{"compound": "Li2Y3Al9", "space_group": "Immm", "method": "DFT (PBE)", "net magnetic moment [μB per atom]": 0.0}
{"compound": "Ra2BaWO6", "space_group": "Fm-3m", "method": "hybrid DFT (HSE06)", "theoretical band gap [eV]": 4.1}